Calculated properties

We ran HSE06 on r2SCAN geometries on a Ga atom (neighbours O at 1.82, 1.84, 1.87 and 1.89 Å; nearest metal Ga at 3.14 Å; 4.43 Å from the defect) at an O vacancy (charge +1; the missing O was bonded to 1 In, 1 Ga and 1 Zn; nearest metals Ga at 1.6 Å, Zn at 2.4 Å, In at 3.3 Å, Zn at 3.3 Å and Zn at 3.4 Å) in low-density amorphous structure of InGaZnO₄ at 5.24 grams per cubic centimetre (remark: a learned potential made the glass; this form is never the stable one in HSE06) and found that its net s spin on the atom (in its PAW sphere) is 0.004 electrons, its net p spin on the atom (in its PAW sphere) is 0.004 electrons and its net d spin on the atom (in its PAW sphere) is 0.001 electrons.
We ran PBEsol ΔSCF on r2SCAN+rVV10 geometries on an N atom (in C9H17N2Zr; bonded to 2 C and Zr; N-C 1.44 to 1.46 Å, N-Zr 2.05 Å) of reacted ZrCp(NMe2)3 (split into C9H17N2Zr (on O) and C2H6N (on Si)) on dried amorphous SiO2, with strained, exposed Si and 1.4 free OH per nm² (coverage 0.69 per nm²) (remark: not checked against measurements; one small patch, and a learned potential made the glass; the surface is metastable, as it has a lower form; other products may be lower) and found that its core-level N 1s binding-energy shift (relative to N bonded to 2 C and Zr in gaseous ZrCp(NMe2)3) is 0.28 eV.